First-principles data

Nb (Im-3m), dissolved Sb
functional: PBEsol on r²SCAN geometries
remark: the same calculation in r2SCAN missed its lab check on differences between solutes
equilibrium activation enthalpy of vacancy-assisted diffusion, with its most stable site as the zero of energy: 3.24 eV

titanium (P6₃/mmc, hexagonal), Bi impurity
functional: r²SCAN
remark: this method missed its lab check on differences between solutes
equilibrium activation enthalpy of vacancy-assisted diffusion, with its most stable site as the zero of energy: 2.57 eV

Zr (P63/mmc), dissolved Li
functional: PBEsol on r²SCAN geometries
remark: the same calculation in r2SCAN missed its lab check on differences between solutes
equilibrium activation enthalpy of vacancy-assisted diffusion, with its most stable site as the zero of energy: 2.66 eV

rhodium (Fm3̄m, cubic), Os impurity
functional: PBEsol on r²SCAN geometries
remark: the same calculation in r2SCAN missed its lab check on differences between solutes
equilibrium activation enthalpy of vacancy-assisted diffusion, with its most stable site as the zero of energy: 4.92 eV

tungsten (Pm3̄n, cubic), Mo impurity
functional: optB86b-vdW on r²SCAN geometries
remark: the same calculation in r2SCAN missed its lab check on differences between solutes
equilibrium activation enthalpy of vacancy-assisted diffusion, with its most stable site as the zero of energy: 6.30 eV

hafnium (P6₃/mmc, hexagonal), Be impurity
functional: PBEsol on r²SCAN geometries
remark: the same calculation in r2SCAN missed its lab check on differences between solutes
equilibrium activation enthalpy of vacancy-assisted diffusion, with its most stable site as the zero of energy: 3.25 eV

Ir (Fm-3m), dissolved Os
functional: RPBE on r²SCAN geometries
remark: the same calculation in r2SCAN missed its lab check on differences between solutes
equilibrium activation enthalpy of vacancy-assisted diffusion, with its most stable site as the zero of energy: 4.48 eV